Cd4S3Te (P-4m2) | DFT-r2SCAN | unit-cell parameter a 4.299 Å | length of lattice vector c 11.96 Å
Si$_{3}$C$_{2}$Ge (Cm), (0 1 0) surface, 9.3 Å thin film | DFT-PBEsol | WF 4.61 eV
LiCrS$_{2}$ (C2/m), neutral Cr-on-Li antisite (Cr$_{Li}$), 32-atom host supercell | PBEsol+DMFT | maximum PM-phase persistent d-shell moment 4.383 μ_B | largest unscreened (instantaneous) d-shell local moment 4.458 μ_B
TiCo (Pnma), (100) surface, 13.0 Å film | optB88-vdW (remark: doubtful: it includes the strain energy of another functional's geometry) | E$_{surf}$ 2.53 J m-2
Ta$_{2}$Co$_{2}$AlSb (I$\bar{4}$2d), (1 1 0) surface, 10.2 Å thin film | DFT-HSE06 (remark: doubtful: it includes the strain energy of another functional's geometry) | E$_{surf}$ 2.60 J m-2
MnCo$_{4}$Pd (P2/m), (1 1 0) surface, 6.6 Å thin film | DFT-HSE06 (remark: doubtful: it includes the strain energy of another functional's geometry) | E$_{surf}$ 1.52 J m-2
Ga$_{5}$AlP$_{6}$ (Pmm2), neutral P vacancy defect (Vac$_{P}$) (site 3 of 4), 24-atom host supercell | DFT (LDA) (remark: doubtful) | total spin magnetic moment of the cell 0.000 μ_B | largest atomic spin magnetic moment 0.000 μ_B
AgInBi (F$\bar{4}$3m), (1 1 0) surface, 4.8 Å thin film | HSE03 (remark: doubtful) | DOS near E$_{F}$ (about ±0.2 eV) 0.533 states/eV per atom